DFT results

We ran DFT (r2SCAN) on CaAgSn3 (space group Cmmm) and found that its real part of the relative permittivity at 633 nm is -6.1 and its imaginary part of the dielectric function at 633 nm is 20. When Y2Cu2SnSi (space group P-6m2) is calculated with DFT (r2SCAN), the real part of the relative permittivity at 633 nm is -6.3 and the imaginary part of the dielectric function at 633 nm is 12.